Computed values

1. intermetallic Ta₄NbMo₃ (Pmmm, No. 47), neutral point defect Mo_Ta (next to 4 Mo and 4 Nb), 32-atom cell: hybrid DFT (HSE06) electronic DOS in a window of about ±0.4 eV centered on the Fermi energy 0.755 states/eV per atom
2. InSb-IV (Cmcm, No. 63): HSE12s electronic DOS in a window of about ±0.4 eV centered on the Fermi energy 0.315 states/eV per atom
3. lanthanum zirconium germanide LaZrGe (P4/nmm, No. 129), neutral point defect v_La, 24-atom cell: r2SCAN+SOC electronic DOS in a window of about ±0.4 eV centered on the Fermi energy 1.065 states/eV per atom
4. intermetallic WPt₆Ag (P4/mmm, No. 123): LAK electronic DOS in a window of about ±0.4 eV centered on the Fermi energy 0.634 states/eV per atom
5. HfTa4C4 (I4/m): SG4 electronic DOS in a window of about ±0.4 eV centered on the Fermi energy 0.382 states/eV per atom
6. OSe₂SnY (P4/nmm, No. 129), neutral point defect v_Se (4-fold site), 30-atom cell: HSE06+D3(BJ) electronic DOS in a window of about ±0.4 eV centered on the Fermi energy 0.103 states/eV per atom
7. C₃SbTi₄ (P6₃/mmc, No. 194), point defect P_C (site 1 of 2), 16.7% P: hybrid DFT (HSE06) electronic DOS in a window of about ±0.4 eV centered on the Fermi energy 0.318 states/eV per atom
8. intermetallic BaSr₁₅ (P4/mmm, No. 123): r2SCAN+SOC electronic DOS in a window of about ±0.4 eV centered on the Fermi energy 1.251 states/eV per atom